Calculated properties

SiCl2 on O-precovered Ru(0001) (quarter monolayer, hcp hollows, 2×2 periodicity), non-dissociative adsorption, θ = 0.99 nm⁻² by rev-vdW-DF2 (remark: a bond of the surface opens) => shortest bond from adsorbate Si to surface Ru 2.33 Å